Computed values

## triclinic V2TiTe6 (space group #2)
r2SCAN+rVV10 results
on-site magnetic moment m_Ti: 0.05 μB

## tetragonal NiFe2Hf3 (space group #123)
r²SCAN results
on-site magnetic moment m_Fe: 1.33 μB
on-site magnetic moment m_Ni: 0.27 μB

## monoclinic U2ClF6 (space group #12)
r2SCAN+U results
on-site magnetic moment m_U: 2.12 μB
on-site magnetic moment m_Cl: -0.03 μB

## Y5In2Bi (space group I4/mcm)
r²SCAN results
on-site magnetic moment m_Bi: -0.05 μB